Q: What does r2SCAN+rVV10 give for the HfSn₂O₄ (110) surface (P4₂/mbc)?
A: The valence band maximum below the vacuum level is 4.71 eV.

Task: estimate the DFT-r2SCAN result for the (310) surface of K3NaCr2O8 (C2/c) (no spin).
Answer: valence band maximum below the vacuum level 6.71 eV

Task: estimate the DFT-r2SCAN result for the Sn₃SiO₈ (001) surface (Immm).
Answer: valence band maximum below the vacuum level 7.53 eV

Task: estimate the DFT-r2SCAN result for the (2-1-12) surface of BaGeTeO6 (P312).
Answer: valence band maximum below the vacuum level 6.57 eV

Task: estimate the DFT-r2SCAN result for the (010) surface of La2W3O12 (C2/c).
Answer: valence band maximum below the vacuum level 7.73 eV

Q: What does r2SCAN+rVV10 give for the (100) surface of irarsite (IrAsS) (P2₁3)?
A: The valence band maximum below the vacuum level is 5.24 eV.

Task: estimate the DFT-r2SCAN result for the Mg₅CdS₆ (101̄) surface (C2/m).
Answer: valence band maximum below the vacuum level 5.50 eV

Q: What does DFT-r2SCAN give for the LaSbO₄ (100) surface (P2₁/c)?
A: The valence band maximum below the vacuum level is 5.97 eV.

Task: estimate the DFT-r2SCAN result for the double perovskite Sr₂EuSbO₆ (113̄) surface.
Answer: valence band maximum below the vacuum level 5.23 eV

Task: estimate the DFT-r2SCAN result for the LiBiSiO₄ (011) surface (Pnma).
Answer: valence band maximum below the vacuum level 5.99 eV

Q: What does DFT-r2SCAN give for the (0001) surface of beta-PrZnPO (R-3m) (remark: 4f levels left out)?
A: The valence band maximum below the vacuum level is 4.77 eV.

Q: What does r2SCAN+rVV10 give for the Tl₂MgSnTe₄ (110) surface (I4̄2m)?
A: The valence band maximum below the vacuum level is 4.64 eV.